First-principles data

| compound | symmetry | case | method | remark | result |
|---|---|---|---|---|---|
| Au (gold) | Fm-3m, no. 225 | Mo on Au's site at the top of the slip by 1/6[11-2] on (111) | r²SCAN | not checked against measurements | ΔE_seg (site adjacent to the fault plane, nearest position, negative = segregation favored) 0.088 eV; minimum segregation energy among sites near the fault, negative if attractive 0.007 eV; Δγ per 1% of sites (dilute random solution estimate) 4.9 mJ/m² |
| amorphous HfO2 with 6.7 OH per nm² | - | reaction C6H13S* → C6H12 + S* + H* at a full inhibitor layer of hexanethiol (bound by HexSH + OH* → C6H13S* + H2O; 4.2 per nm²), 1.19 nm² cell | transition-state theory on optB88-vdW//r2SCAN+rVV10 | r2SCAN+rVV10 missed its lab check on layers' densities and losses; one patch of a glass that a learned potential made; with estimated vibrations | 250 °C rate constant in the forward direction, as log10(k/s⁻¹) -6.1 |